Computed values

formula	case	method	remark	result
GaF3(01-12) slab with one more GaF3 unit	ligand transfer F* + Si(CH3)4 → CH3* + SiF(CH3)3, which hands CH3 to the added Ga atom (originally bonded to 6 F), simulation cell with a 2.01 nm² cross-section parallel to the surface	ωB97M-V//r2SCAN+rVV10	not checked against measurements; a surface atom is also pulled from its site; the product has a lower form	reaction energy ΔE = E(separated products) − E(separated reactants) -0.79 eV; desorption energy (E_des) of the gas-phase product 1.41 eV
atomic N on the Co/Si-terminated CoSi(100) surface	the most weakly bound atom of an adsorbed layer of 5.1 N atoms/nm² (4 per cell), with the others left on the surface, most stable site	rev-vdW-DF2	metastable, as a structure with two adatoms bonded lies lower	Δr_max of the host atoms (due to all N in the cell) 0.28 Å; host-lattice strain energy per cell due to all N atoms 0.89 eV
gallium zinc oxide (amorphous, 1 Ga per 5 Zn)	Zn atom (bonded to 4 O at 1.84 to 2.46 Å), pristine, quenched model 4	HSE06 on r2SCAN geometries	such values missed their lab check; a learned potential made the glass	zinc-67 quadrupolar coupling C_Q 48.0 MHz
bare tetragonal W2N(001), of the β-Mo2N type	ordered monolayer of the thiol C6H6S (R-SH → RS* + ½ H2, R = phenyl), 3.64 molecules per nm², 2 per cell	optB88-vdW on rev-vdW-DF2 geometries	not checked against measurements; noisy by about 0.05 eV	bare-substrate work function 4.23 eV